{"compound": "Ni5PdAl6", "space_group": "Cmmm", "method": "r2SCAN", "remark": "metallic, and in good metals electrons carry most of the heat", "Pugh ratio (K/G)": 2.27, "longitudinal wave speed c_L [km s⁻¹]": 6.60, "S-wave velocity V_S [km s⁻¹]": 3.48, "Debye sound velocity v_D [km s⁻¹]": 3.89, "Debye characteristic temperature [K]": 503, "glass limit of κ_lat [W m-1 K-1]": 1.4}
{"compound": "monoclinic Au3Cu8", "space_group": "C2/m", "method": "r2SCAN", "Fermi-level density of states [per eV per atom]": 0.28}
{"compound": "orthorhombic AuLa3O", "space_group": "Cmcm", "method": "r²SCAN+rVV10", "mean Bader basin volume V_Bader of La [Å3]": 25.5, "mean Bader basin volume V_Bader of Au [Å3]": 34.6, "mean Bader basin volume V_Bader of O [Å3]": 13.5}
{"compound": "monoclinic Sn4Sr5", "space_group": "C2/m", "method": "r2SCAN", "solar absorptance of an opaque sample [%]": 57, "visible light transmission (VLT) through a 10 nm film [%]": 27, "width of the hyperbolic frequency range [eV]": 0.00, "⟨ε_2^inter⟩ (800–2500 nm)": 9.0}